| Compound | System | Method | Remark | Result |
|---|---|---|---|---|
| bare Cu(111) surface | reaction Ru(EtCp)2 → C14H17Ru* + H* (by C-H scission; Ru(EtCp)2 = bis(ethylcyclopentadienyl)ruthenium) at a full inhibitor layer of 1,2-ethanedithiol (bound by ethanedithiol → C2H5S2* + ½ H2; 6.1 per nm²), 1.48 nm² of surface per supercell | optB88-vdW//r²SCAN+rVV10 | not checked against measurements; a surface atom is drawn up, over an unknown barrier; from a constrained structure, not a true saddle | E_TS − E(separated reactants) 1.86 eV; activation barrier relative to the adsorbed state 2.74 eV; transition-state energy difference between the inhibited and uninhibited surfaces (inhibited − uninhibited, each at its best site) 1.69 eV |
| amorphous SiO₂ with 4.1×10¹⁴ OH/cm² | Si(NCO)4 adsorbed on a full inhibitor layer of (dimethylamino)trimethylsilane (bound by SiMe3(NMe2) + H* → SiC3H9* + C2H7N; 2.8 per nm²), 1.45 nm² of surface per supercell | optB88-vdW//r²SCAN+rVV10 | not checked against measurements; one patch of a glass that a learned potential made; the slab has a lower form | energy change on adsorption of the intact molecule (negative if bound) -0.97 eV |
| bare Ru(0001) surface | reaction TiBr4 → TiBr4* (between the inhibitors) at a full inhibitor layer of butanethiol (bound by BuSH → C4H9S* + ½ H2; 5.7 per nm²), less one molecule per cell,, 1.57 nm² of surface per supercell | rev-vdW-DF2//r²SCAN+rVV10 | not checked against measurements; the inhibitors move aside, over an unknown barrier; the top may be a constrained point on the way into the layer | E_TS − E(separated reactants) 0.48 eV |
| fluorine-functionalized amorphous HfO₂ at a coverage of 6.7 F/nm² | reaction F* + HfCl4 → Cl* + HfFCl3, 1.19 nm² supercell, gas pressure 10 Pa | transition-state theory on optB88-vdW//r²SCAN+rVV10 | not checked against measurements; one patch of a glass that a learned potential made; the slab has a lower form | Arrhenius-form activation energy for release of the gaseous product from the surface at 250 °C 1.49 eV; log10(k_des/s⁻¹) of the gaseous product at 250 °C 3.9 |
| bare W(110) surface | reaction Hf(MeCp)2Me2 → Hf(MeCp)Me2* + MeCp* (Hf(MeCp)2Me2 = dimethylbis(methylcyclopentadienyl)hafnium) at a full inhibitor layer of aniline (bound by aniline → C6H6N* + ½ H2; 2.7 per nm²), 1.48 nm² supercell, gas pressure 10 Pa | transition-state theory on optB88-vdW//r²SCAN+rVV10 | not checked against measurements; from a constrained structure, not a true saddle; the final products' energy is unknown; the inhibitors move aside, over an unknown barrier; with estimated vibrations | common logarithm of the net per-site reaction rate in s⁻¹ at 150 °C, competition from other reactions ignored -61.6; common logarithm of the net per-site reaction rate in s⁻¹ at 250 °C, competition from other reactions ignored -50.4; common logarithm of the net per-site reaction rate in s⁻¹ at 350 °C, competition from other reactions ignored -42.8 |
| bare TaN(100) (cubic, distorted) | reaction [C2H5O]* + Hf(NMe2)4 → NMe2* + [C2H5O]Hf(NMe2)3 (Hf(NMe2)4 = tetrakis(dimethylamido)hafnium) at a full inhibitor layer of ethanol (bound by EtOH → C2H5O* + ½ H2; 7.8 per nm²), 1.54 nm² supercell, gas pressure 10 Pa | transition-state theory on rev-vdW-DF2//r²SCAN+rVV10 | not checked against measurements; a structure isn't fully relaxed; a surface atom is drawn up, over an unknown barrier; from a constrained structure, not a true saddle; its electronic state is in doubt; the ideal slab's distortion is peculiar to this cell; with estimated vibrations | activation energy for reaction out of the adsorbed state from the Arrhenius equation at 250 °C 4.41 eV; log10 of the first-order rate constant for reaction of the adsorbed species, in s⁻¹, at 250 °C -36.0; log10 of the reaction probability at 250 °C -51.3 |
| bare Mo(110) surface | reaction [C6H13S]* + MoCl5 → Cl* + [C6H13S]MoCl4* at a full inhibitor layer of hexanethiol (bound by HexSH → C6H13S* + ½ H2; 5.9 per nm²), 1.54 nm² of surface per supercell | r²SCAN+rVV10 | not checked against measurements | E(adsorbed products) − E(separated reactants) -1.25 eV; overall energy change of reaction from isolated reactants to isolated products 0.89 eV |
| bare TiN(100) | reaction C4H11O3Si* + H2 → Si(nBu)(OH)3 + H* at a full inhibitor layer of butyltrihydroxysilane (bound by Si(nBu)(OH)3 → SiC4H11O3* + ½ H2; 5.6 per nm²), 1.78 nm² cell | rev-vdW-DF2//r²SCAN+rVV10 | r2SCAN+rVV10 missed its lab check on layers' densities and losses | E(adsorbed products) − E(separated reactants) 2.40 eV; overall energy change of reaction from isolated reactants to isolated products 2.70 eV; reaction energy for desorption of the gaseous product 0.29 eV |